Task: estimate the r2SCAN result for Ga at the Σ3 (111)[1-10] symmetric tilt grain boundary in bcc Mo (one solute atom per 0.69 nm²) (remark: only its sign was checked against measurements).
Answer: Rice-Wang embrittlement energy per solute atom, signed negative for embrittlers and positive for cohesion enhancers, solute not redistributed after cleavage -0.04 eV and W_sep(segregated) − W_sep(clean), as-cleaved solute position -0.01 J/m2

Task: estimate the r2SCAN result for As_Si at the coincidence-site interface between C54 TiSi2(001) and wz-AlN(000-1) terminated by N (area per solute 0.79 nm², commensurate at 4:9 surface cells, twist angle of 0.1°, in-plane strains of 2.5% and 1.9% in AlN, lattice axes labelled a < b < c) (remark: this method missed its lab check; an idealized interface, with no sites tried inside the AlN; the conductor would break within itself first; the fracture surfaces are metastable).
Answer: Rice-Wang change in cleavage work per impurity atom (negative when embrittling), impurity left on the TiSi2 side of the cleaved interface -1.02 eV and shift in the work of separation per unit interface area due to segregation, for cleavage leaving the solute on TiSi2 -0.21 J/m2

Task: estimate the r2SCAN result for Zn at the coincidence interface of Rh(111) with TiN(001) (one solute atom per 1.00 nm², matched at 16:11 surface cells, rotated by 4.3°, TiN strained by 2.4% and -0.8%) (remark: this method missed its lab check; an idealized interface, with no sites tried inside the TiN; the host has moments that may be an artifact).
Answer: free-surface minus interface segregation energy per solute atom (Rice-Wang, negative = embrittling), with the solute on the Rh fracture surface -0.36 eV and W_sep(segregated) − W_sep(clean), solute on the Rh free surface -0.06 J/m2

Q: What does RPBE give for F-doped Σ11 (113)[1-10] symmetric tilt grain boundary in fcc Al (one solute per 0.93 nm² of boundary area) (remark: only its sign in r2SCAN was checked against measurements)?
A: The Rice-Wang change in work of separation per solute atom, solute at its most stable site on either fracture surface (negative if embrittling) is -1.44 eV.

Task: estimate the RPBE result for Ti segregated at the Σ5 (210)[001] symmetric tilt grain boundary in bcc W (one solute per 0.90 nm² of boundary area) (remark: only its sign in r2SCAN was checked against measurements).
Answer: Rice-Wang change in work of separation per solute atom, solute at its most stable site on either fracture surface (negative if embrittling) -0.63 eV